Simulation summary

compound & space group & method & product of resistivity and electron mean free path along the least favourable axis [×10⁻¹⁶ Ω m²] & charge-current spin polarization P$_{j}$ [%] \\
\hline
IrEu$_{2}$LiO$_{6}$ & P2$_{1}$/c, no. 14 & r2SCAN & 165 & 100 \\